formula; symmetry; method; remark; energy of mixing ΔE_mix (reference states: Li2Ag2TiS4 and Li2Au2TiS4, both in space group I-42m) [meV/atom]
Li2AgAuTiS4; I222; SG4; doubtful: it includes the strain energy of another functional's geometry; -0.434